First-principles data

Au2GaBr6 (C2/c) by r²SCAN+rVV10 → E$_f$ -0.39 eV per atom
Fe$_5$W (No. 216) by DFT (r2SCAN) → E$_f$ 0.17 eV per atom